First-principles data

Task: estimate the DFT-r2SCAN result for a Ga atom (bonded to 4 O; 2.65 Å from the defect) at interstitial H (charge +1; as a hydroxyl; nearest metals Zn at 2.5 Å, Ga at 2.5 Å, Zn at 2.5 Å, Ga at 2.7 Å and Zn at 3.0 Å) in low-density amorphous InGaZnO<sub>4</sub> (5.53 g/cm³) (remark: such values missed their lab check; a learned potential made the glass; the sign means little, as η is near 1).
Answer: C_Q(⁷¹Ga) 21.3 MHz and quadrupolar asymmetry parameter η<sub>Q</sub> 0.96